{"formula": "V_O with added H near the a-HfO2/a-Al2O3 interface", "case": "1.9 Å into the a-HfO2 from interface 1", "xc": "r²SCAN", "remark": "one site in one model; not checked against measurements", "hydrogen binding energy with respect to interstitial H 5.8 Å into amorphous HfO2 (positive = bound), Fermi level at the conduction-band minimum of amorphous HfO2 [eV]": 0.17}